Relaxed structures from a DFT study of monolayer ZrS2 on a polar monolayer of CuBiP2S6; √3×√3 on 1×1 cells, rotated by 30°, the polar layer strained to fit

They can include metastable forms, forms that only their symmetry keeps from distorting, and reference structures, such as a clean host or a free molecule. Many lattices were held, and may come from another functional.

A free-standing sheet (1 Bi, 1 Cu, 2 P and 6 S atoms), relaxed in r2SCAN+rVV10:
10
Lattice="5.515 -3.1841 0 5.515 3.1841 0 0 0 18" pbc="T T F"
S 5.359 -1.245 7.287
S 1.757 -0.834 7.287
S 3.914 2.079 7.287
P 0 0 7.84
Bi 7.353 0 8.76
P 0 0 10.083
Cu 3.677 0 10.326
S 7.211 -2.198 10.706
S 9.328 0.976 10.706
S 5.521 1.223 10.706

A free-standing sheet (1 Bi, 1 Cu, 2 P, 12 S and 3 Zr atoms), loosely relaxed in rev-vdW-DF2:
19
Lattice="5.4884 -3.1687 0 5.4884 3.1687 0 0 0 24" pbc="T T F"
S 5.743 -1.173 7.053
S 9.121 -0.777 7.053
S 7.089 1.95 7.053
P 7.318 0 7.594
Bi 3.659 0 8.493
P 7.318 0 9.862
Cu 0 0 10.184
S 7.375 -1.976 10.506
S 5.578 0.938 10.506
S 9 1.038 10.506
S 7.315 -2.113 14.029
S 5.489 1.059 14.029
S 9.149 1.054 14.029
Zr 0 0 15.49
Zr 3.659 0 15.482
Zr 7.318 0 15.485
S 1.832 -1.057 16.942
S 5.488 -1.054 16.942
S 3.657 2.111 16.942

A free-standing sheet (1 Bi, 1 Cu, 2 P, 12 S and 3 Zr atoms), loosely relaxed in rev-vdW-DF2:
19
Lattice="5.4884 -3.1687 0 5.4884 3.1687 0 0 0 24" pbc="T T F"
S 5.745 -1.175 7.288
S 9.122 -0.775 7.288
S 7.087 1.95 7.288
P 7.318 0 7.829
Bi 3.659 0 8.727
P 7.318 0 10.095
Cu 0 0 10.412
S 7.373 -1.978 10.737
S 5.577 0.941 10.737
S 9.003 1.037 10.737
S 1.827 -1.053 13.803
S 5.486 -1.06 13.803
S 3.663 2.113 13.803
Zr 3.66 -2.112 15.263
Zr 1.829 1.055 15.263
Zr 5.488 1.057 15.263
S 0 0 16.721
S 3.659 0 16.718
S 7.318 0 16.715

A free-standing sheet (1 Bi, 1 Cu, 2 P, 12 S and 3 Zr atoms), loosely relaxed in rev-vdW-DF2:
19
Lattice="5.4884 -3.1687 0 5.4884 3.1687 0 0 0 24" pbc="T T F"
S 5.743 -1.173 7.321
S 9.121 -0.777 7.321
S 7.089 1.95 7.321
P 7.318 0 7.862
Bi 3.659 0 8.762
P 7.318 0 10.13
Cu 0 0 10.427
S 7.37 -1.98 10.769
S 5.578 0.945 10.769
S 9.006 1.035 10.769
S 1.826 -1.055 13.767
S 5.489 -1.06 13.767
S 3.662 2.114 13.767
Zr 0 0 15.23
Zr 3.659 0 15.224
Zr 7.318 0 15.231
S 3.658 -2.11 16.684
S 1.832 1.056 16.684
S 5.487 1.054 16.684

A free-standing sheet (1 Bi, 1 Cu, 2 P, 12 S and 3 Zr atoms), loosely relaxed in rev-vdW-DF2:
19
Lattice="5.4884 -3.1687 0 5.4884 3.1687 0 0 0 24" pbc="T T F"
S 5.748 -1.179 7.268
S 9.124 -0.769 7.268
S 7.081 1.949 7.268
P 7.318 0 7.808
Bi 3.659 0 8.696
P 7.318 0 10.075
Cu 0 0 10.478
S 7.389 -1.976 10.72
S 5.571 0.926 10.72
S 8.994 1.05 10.72
S 0 0 13.804
S 3.659 0 13.811
S 7.318 0 13.821
Zr 3.658 -2.11 15.27
Zr 1.832 1.056 15.27
Zr 5.487 1.055 15.27
S 1.829 -1.056 16.726
S 5.488 -1.057 16.726
S 3.66 2.113 16.726

A free-standing sheet (1 Bi, 1 Cu, 2 P, 12 S and 3 Zr atoms), loosely relaxed in rev-vdW-DF2:
19
Lattice="5.4884 -3.1687 0 5.4884 3.1687 0 0 0 24" pbc="T T F"
S 5.744 -1.174 7.053
S 9.122 -0.776 7.053
S 7.088 1.95 7.053
P 7.318 0 7.595
Bi 3.659 0 8.493
P 7.318 0 9.862
Cu 0 0 10.189
S 7.376 -1.976 10.507
S 5.578 0.937 10.507
S 9 1.038 10.507
S 3.66 -2.113 14.028
S 1.829 1.055 14.028
S 5.488 1.057 14.028
Zr 1.829 -1.056 15.485
Zr 5.488 -1.057 15.485
Zr 3.659 2.112 15.485
S 0 0 16.942
S 3.659 0 16.942
S 7.318 0 16.941

A free-standing sheet (1 Bi, 1 Cu, 2 P, 12 S and 3 Zr atoms), relaxed in r2SCAN+rVV10:
19
Lattice="5.515 -3.1841 0 5.515 3.1841 0 0 0 24" pbc="T T F"
S 5.761 -1.116 7.311
S 9.116 -0.822 7.311
S 7.184 1.937 7.311
P 7.353 0 7.863
Bi 3.677 0 8.759
P 7.353 0 10.109
Cu 0 0 10.516
S 7.386 -1.963 10.731
S 5.637 0.953 10.731
S 9.037 1.01 10.731
S 0 0 13.777
S 3.677 0 13.788
S 7.353 0 13.801
Zr 1.841 -1.061 15.232
Zr 5.513 -1.059 15.232
Zr 3.676 2.12 15.232
S 3.679 -2.124 16.674
S 1.837 1.06 16.674
S 5.515 1.063 16.674

A free-standing sheet (1 Bi, 1 Cu, 2 P, 12 S and 3 Zr atoms), loosely relaxed in rev-vdW-DF2:
19
Lattice="5.4884 -3.1687 0 5.4884 3.1687 0 0 0 24" pbc="T T F"
S 3.708 -1.975 7.043
S 1.924 0.945 7.043
S 5.345 1.03 7.043
Cu 7.318 0 7.397
P 3.659 0 7.686
Bi 0 0 9.048
P 3.659 0 9.951
S 2.082 -1.169 10.495
S 5.46 -0.781 10.495
S 3.435 1.95 10.495
S 1.829 -1.056 14.044
S 5.488 -1.056 14.044
S 3.659 2.112 14.044
Zr 3.659 -2.112 15.501
Zr 1.829 1.056 15.501
Zr 5.488 1.056 15.501
S 0 0 16.957
S 3.659 0 16.957
S 7.318 0 16.957

A free-standing sheet (1 Bi, 1 Cu, 2 P, 12 S and 3 Zr atoms), loosely relaxed in rev-vdW-DF2:
19
Lattice="5.4884 -3.1687 0 5.4884 3.1687 0 0 0 24" pbc="T T F"
S 3.708 -1.976 7.252
S 1.923 0.945 7.252
S 5.345 1.031 7.252
Cu 7.318 0 7.608
P 3.659 0 7.893
Bi 0 0 9.26
P 3.659 0 10.16
S 2.083 -1.173 10.702
S 5.463 -0.778 10.702
S 3.431 1.951 10.702
S 0 0 13.827
S 3.659 0 13.843
S 7.318 0 13.834
Zr 5.49 -1.058 15.292
Zr 9.148 -1.055 15.292
Zr 7.316 2.112 15.292
S 3.659 -2.111 16.748
S 1.831 1.056 16.748
S 5.488 1.055 16.748

A free-standing sheet (1 Bi, 1 Cu, 2 P, 12 S and 3 Zr atoms), loosely relaxed in rev-vdW-DF2:
19
Lattice="5.4884 -3.1687 0 5.4884 3.1687 0 0 0 24" pbc="T T F"
S 3.708 -1.975 7.043
S 1.924 0.945 7.043
S 5.345 1.03 7.043
Cu 7.318 0 7.397
P 3.659 0 7.686
Bi 0 0 9.048
P 3.659 0 9.951
S 2.082 -1.169 10.495
S 5.46 -0.781 10.495
S 3.435 1.95 10.495
S 1.829 -1.056 14.044
S 5.488 -1.056 14.044
S 3.659 2.112 14.044
Zr 0 0 15.501
Zr 3.659 0 15.501
Zr 7.318 0 15.501
S 3.659 -2.112 16.957
S 1.829 1.056 16.957
S 5.488 1.056 16.957

A free-standing sheet (1 Bi, 1 Cu, 2 P, 12 S and 3 Zr atoms), loosely relaxed in rev-vdW-DF2:
19
Lattice="5.4884 -3.1687 0 5.4884 3.1687 0 0 0 24" pbc="T T F"
S 3.709 -1.977 7.297
S 1.922 0.945 7.297
S 5.346 1.032 7.297
Cu 7.318 0 7.655
P 3.659 0 7.936
Bi 0 0 9.308
P 3.659 0 10.202
S 2.085 -1.18 10.743
S 5.468 -0.773 10.743
S 3.424 1.953 10.743
S 0 0 13.772
S 3.659 0 13.798
S 7.318 0 13.783
Zr 3.66 -2.114 15.244
Zr 1.828 1.056 15.244
Zr 5.489 1.058 15.244
S 5.489 -1.057 16.7
S 9.148 -1.055 16.7
S 7.317 2.112 16.7

A free-standing sheet (1 Bi, 1 Cu, 2 P, 12 S and 3 Zr atoms), loosely relaxed in rev-vdW-DF2:
19
Lattice="5.4884 -3.1687 0 5.4884 3.1687 0 0 0 24" pbc="T T F"
S 3.708 -1.976 7.273
S 1.923 0.945 7.273
S 5.346 1.031 7.273
Cu 7.318 0 7.63
P 3.659 0 7.912
Bi 0 0 9.281
P 3.659 0 10.18
S 2.082 -1.176 10.721
S 5.466 -0.777 10.721
S 3.429 1.953 10.721
S 7.314 -2.113 13.816
S 5.49 1.059 13.816
S 9.149 1.053 13.816
Zr 5.489 -1.057 15.275
Zr 9.147 -1.056 15.275
Zr 7.317 2.112 15.275
S 0 0 16.732
S 3.659 0 16.729
S 7.318 0 16.731

A free-standing sheet (1 Bi, 1 Cu, 2 P, 12 S and 3 Zr atoms), relaxed in r2SCAN+rVV10:
19
Lattice="5.515 -3.1841 0 5.515 3.1841 0 0 0 24" pbc="T T F"
S 3.684 -1.963 7.313
S 1.974 0.975 7.313
S 5.373 0.987 7.313
Cu 7.353 0 7.69
P 3.677 0 7.933
Bi 0 0 9.264
P 3.677 0 10.178
S 2.078 -1.116 10.725
S 5.443 -0.826 10.725
S 3.509 1.942 10.725
S 3.679 -2.125 13.808
S 1.836 1.06 13.808
S 5.515 1.064 13.808
Zr 7.353 0 15.246
Zr 0 0 15.254
Zr 3.677 0 15.253
S 1.84 -1.063 16.693
S 5.515 -1.059 16.693
S 3.675 2.122 16.693

A free-standing sheet (1 Bi, 1 Cu, 2 P, 12 S and 3 Zr atoms), relaxed in rev-vdW-DF2:
19
Lattice="5.4884 -3.1687 0 5.4884 3.1687 0 0 0 24" pbc="T T F"
S 5.75 -1.181 7.311
S 9.124 -0.768 7.311
S 7.079 1.948 7.311
P 7.318 0 7.852
Bi 3.659 0 8.733
P 7.318 0 10.119
Cu 0 0 10.565
S 7.394 -1.976 10.763
S 5.568 0.922 10.763
S 8.991 1.054 10.763
S 0 0 13.748
S 3.659 0 13.758
S 7.318 0 13.769
Zr 1.832 -1.056 15.218
Zr 5.487 -1.054 15.218
Zr 3.658 2.11 15.218
S 3.661 -2.113 16.674
S 1.828 1.055 16.674
S 5.488 1.058 16.674

A free-standing sheet (1 Bi, 1 Cu, 2 P, 12 S and 3 Zr atoms), relaxed in rev-vdW-DF2:
19
Lattice="5.4884 -3.1687 0 5.4884 3.1687 0 0 0 24" pbc="T T F"
S 3.708 -1.976 7.317
S 1.923 0.946 7.317
S 5.346 1.03 7.317
Cu 7.318 0 7.678
P 3.659 0 7.956
Bi 0 0 9.325
P 3.659 0 10.224
S 2.082 -1.177 10.764
S 5.467 -0.777 10.764
S 3.428 1.954 10.764
S 3.662 -2.113 13.767
S 1.828 1.054 13.767
S 5.487 1.059 13.767
Zr 0 0 15.228
Zr 3.659 0 15.231
Zr 7.318 0 15.22
S 5.49 -1.055 16.682
S 9.145 -1.056 16.682
S 7.318 2.11 16.682

A free-standing sheet (1 Bi, 1 Cu, 2 P, 12 S and 3 Zr atoms), relaxed in optB86b-vdW:
19
Lattice="5.4814 -3.1647 0 5.4814 3.1647 0 0 0 24" pbc="T T F"
S 5.74 -1.18 7.308
S 9.115 -0.768 7.308
S 7.071 1.949 7.308
P 7.309 0 7.848
Bi 3.654 0 8.732
P 7.309 0 10.113
Cu 0 0 10.536
S 7.383 -1.976 10.757
S 5.56 0.923 10.757
S 8.982 1.052 10.757
S 0 0 13.747
S 3.654 0 13.756
S 7.309 0 13.767
Zr 1.83 -1.055 15.218
Zr 5.48 -1.053 15.218
Zr 3.653 2.108 15.218
S 3.656 -2.111 16.676
S 1.825 1.054 16.676
S 5.481 1.057 16.676

A free-standing sheet (1 Bi, 1 Cu, 2 P, 12 S and 3 Zr atoms), relaxed in optB86b-vdW:
19
Lattice="5.4814 -3.1647 0 5.4814 3.1647 0 0 0 24" pbc="T T F"
S 3.702 -1.976 7.314
S 1.919 0.946 7.314
S 5.341 1.029 7.314
Cu 7.309 0 7.694
P 3.654 0 7.953
Bi 0 0 9.318
P 3.654 0 10.219
S 2.078 -1.178 10.757
S 5.463 -0.776 10.757
S 3.422 1.954 10.757
S 3.657 -2.11 13.766
S 1.825 1.052 13.766
S 5.48 1.058 13.766
Zr 0 0 15.229
Zr 3.654 0 15.231
Zr 7.309 0 15.221
S 5.483 -1.053 16.686
S 9.134 -1.054 16.686
S 7.309 2.108 16.686
